When Cu3ZnPd2 (space group No. 164) is calculated with DFT-PBEsol, the mass per unit volume is 10.13 g cm⁻³, the average nearest-neighbor distance is 2.539 angstrom, the lattice parameter a is 4.163 angstrom, the c is 5.120 angstrom, the avg. distance from Zn to its 8 NNs is 2.549 angstrom and the avg. distance from Pd to its 8 NNs is 2.555 angstrom.

We ran DFT-PBEsol on a (10-10) film of Pd (about 9 Å thick, with Co for the outermost Pd) and found that its net magnetic moment μ is 1.13 μB/atom.

When TiMoSi4 (space group No. 22) is calculated with AM05, the near-Fermi-level density of states (DOS, window half-width ≈ 0.2 eV) is 0.366 states/eV per atom.

When Fe substituting for Cu (16-fold site) in LuCu5 (space group F-43m) (1 in 20) is calculated with DFT-r2SCAN, the near-Fermi-level density of states (DOS, window half-width ≈ 0.4 eV) is 0.618 states/eV per atom, the degree of spin polarisation around EF is -23.68 %, the total spin moment ms of the cell is 3.14 μB and the largest on-site spin moment is 3.249 μB.

When the (110) surface plane of ordered Cs0.5Na0.5Au (space group No. 123) (8.3 Å thick film) is calculated with DFT-PBEsol, the work function φ is 2.96 eV.

When the (100) surface plane of TiCoSi (space group No. 62) (12.2 Å thick film) is calculated with DFT-PBE, the near-Fermi-level density of states (DOS, window half-width ≈ 0.2 eV) is 0.954 states/eV per atom.

We ran DFT-PBE on a neutral Sn vacancy defect (VSn) (site 2 of 2) in ordered Ge0.75Sn0.25 (space group No. 156) (cell size N_atoms = 32) and found that its mean outward displacement of first-shell atoms from the defect site is -0.533 angstrom and its maximum change in position of a host atom is 0.598 angstrom.

When a thin film exposing the (11-20) face of strontium disilicide (thickness ≈ 10 Å, Ba substituted for the outermost Sr) is calculated with DFT-PBEsol, the average nearest-neighbor distance is 2.658 angstrom, the vertical distance between the top and bottom atoms is 8.711 angstrom and the nearest-neighbor distance between a substituted site and the rest of the film is 3.394 angstrom.